Computed values

crystal; space group; method; remark; formation energy per atom [eV atom⁻¹]
Al2Ru5; R-3m, rhombohedral; DFT-HSE06; doubtful; -0.18
Al3CdN; Pm-3m, cubic; MACE-MPA-0 (machine-learned potential); -; -0.17